clean W(110), surface W atom (bonded to 10 W, and to 2 C and Ru of the adsorbate; level with the adsorbate-free surface's top heavy atom) beside the adsorbed product of the step Ru(dmbd)(CO)3 → Ru(dmbd)(CO)2* + CO* (dmbd = 2,3-dimethylbutadiene), coverage 0.88 per nm² / r2SCAN+rVV10 (remark: the product may have lower forms) / smallest bond length d(W–W) 2.64 angstrom / longest W–W bond length 3.29 angstrom / shortest surface–adsorbate W–C distance 2.25 angstrom / distance from W to its farthest bonded C neighbour in the adsorbate 2.26 angstrom / W(surface)-Ru(adsorbate) bond distance 2.51 angstrom